Cl at the Σ9 (114)[1-10] symmetric tilt grain boundary in fcc Rh (most stable site, one solute atom per 1.23 nm²) was studied in r2SCAN, where its nearest Rh neighbour distance from the Cl solute equals 2.37 Å, its q_Bader of the Cl solute equals -0.41 e and its Voronoi atomic volume of segregated Cl equals 16.1 Å³.